First-principles data

compound; symmetry; system; method; remark; energy of formation [eV]
ordered Ga0.75Al0.25Se0.5S0.5; No. 156; neutral Ga_Al, 32-atom cell, μi = μi(pure element); HSE06+D3(BJ); doubtful: it includes the strain energy of another functional's geometry; 0.40
Sc3Se; Pnma; neutral Sc interstitial, 32-atom cell, Se-rich; MACE-MPA-0 (machine-learned potential); -; 3.51